First-principles data

Within PBEsol+SOC, BaIr3B2 (space group P6/mmm) is found to have a density of states N(E) averaged over approximately E_F ± 0.2 eV of 0.206 states/eV per atom.

Within vdW-DF-cx, VWIrAu (space group Pmmm) is found to have a density of states N(E) averaged over approximately E_F ± 0.2 eV of 0.698 states/eV per atom and an average band velocity magnitude at E_F of 3.870 10⁵ m/s.

Hf5Cd (space group P4/mmm) (-1% uniaxial strain along [100]) was studied in TM, where its density of states N(E) averaged over approximately E_F ± 0.2 eV equals 1.112 states/eV per atom, its total energy per atom referenced to zero strain equals 0.750 meV atom⁻¹ and its applied uniaxial stress (σ > 0 for tension) equals -1.162 GPa.

Within HSE06, L12 Ni3Ge (space group Pm-3m) is found to have a density of states N(E) averaged over approximately E_F ± 0.2 eV of 0.354 states/eV per atom and an average band velocity magnitude at E_F of 1.889 10⁵ m/s.

Within LAK, CrMn2Ni (space group P4/mmm) (+0.75% uniaxial strain along [100]) is found to have a density of states N(E) averaged over approximately E_F ± 0.2 eV of 1.134 states/eV per atom, an average band velocity magnitude at E_F of 2.043 10⁵ m/s, a spin polarization ratio near the Fermi energy of 5.63 % and a maximum local spin moment of 3.611 Bohr magnetons.

Mn4GaAl (space group Cmmm) was studied in r2SCAN+rVV10, where its density of states N(E) averaged over approximately E_F ± 0.2 eV equals 0.981 states/eV per atom.

LuAu4In (space group Cmmm) was studied in optB86b-vdW, where its density of states N(E) averaged over approximately E_F ± 0.2 eV equals 0.332 states/eV per atom.

Ga2AlAsSb2 (space group I-4m2) was studied in r2SCAN, where its density of states N(E) averaged over approximately E_F ± 0.2 eV equals 0.347 states/eV per atom.

TiTaAgAl5 (space group P4/mmm) was studied in LDA, where its density of states N(E) averaged over approximately E_F ± 0.2 eV equals 0.736 states/eV per atom.

Ba2InAl3 (space group Cm) was studied in rev-vdW-DF2, where its density of states N(E) averaged over approximately E_F ± 0.2 eV equals 0.161 states/eV per atom.

Within r2SCAN, Ti3RuCd2 (space group P4/mmm) (remark: doubtful: the cells may be in different spin or electronic states, so their differences needn't come from the stated change) is found to have a density of states N(E) averaged over approximately E_F ± 0.2 eV of 0.664 states/eV per atom.

Within r2SCAN+rVV10, FeCu2Ga4 (space group I4/mmm) (remark: doubtful: a missing or small moment may come from starting with too little spin, or none) is found to have a density of states N(E) averaged over approximately E_F ± 0.2 eV of 0.435 states/eV per atom.